Simulation summary

Formula & Space group & System & Functional & Activation energy for fluorine migration by the vacancy mechanism along the most favourable path [eV] \\
\hline
Ca$_{2}$NiF$_{6}$ (calcium nickel fluoride) & P-3 & ion: F, by: vacancy, directions: 1 & r²SCAN+U+rVV10 (on a learned potential's structures, which DFT didn't relax again where its forces were small, with any size correction from that potential's own relaxations) & 0.21 \\
CsPrF4 & Pnma & ion: F, by: vacancy, directions: 1 & r²SCAN+rVV10 (on a learned potential's structures, which DFT didn't relax again where its forces were small, with any size correction from that potential's own relaxations) & 0.19 \\